{"formula": "cubic AsGa", "case": "C substituting for As next to Se substituting for As, charge 0", "xc": "DFT (r2SCAN)", "As Bader charge averaged over 4 atoms located 5.2 Å from the center of the defect [e]": -0.68, "Ga Bader charge averaged over 2 atoms located 5.8 Å from the center of the defect [e]": 0.66, "net atomic charge from Bader analysis for one As atom 5.9 Å from the center of the defect [e]": -0.67, "Ga Bader charge averaged over 2 atoms located 6.4 Å from the center of the defect [e]": 0.66}